Simulation summary

Sr<sub>3</sub>Sn<sub>2</sub>GeF<sub>18</sub> (space group R32, no. 155)
functional: vdW-DF2
computed smallest valence-to-conduction band gap at the same k-point: 5.490 eV

Hf<sub>4</sub>B<sub>3</sub>C (space group Pm-3m, no. 221)
functional: GGA-PBEsol
Poisson's ratio (Voigt–Reuss–Hill average): 0.248
polycrystalline longitudinal sound velocity: 5.506 km s⁻¹
transverse elastic wave velocity in the polycrystal: 3.187 km s⁻¹
Θ<sub>D</sub> (elastic): 444.5 K

Na<sub>2</sub>Ge<sub>2</sub>Se<sub>5</sub> (space group P2<sub>1</sub>/c, no. 14)
functional: HSE06 hybrid DFT
computed smallest valence-to-conduction band gap at the same k-point: 2.838 eV
hole effective mass (harmonic mean over directions): 3.810 m_0

Pb2HgTe3 (space group Immm)
functional: GGA-PBEsol
formation enthalpy: -0.23 eV/atom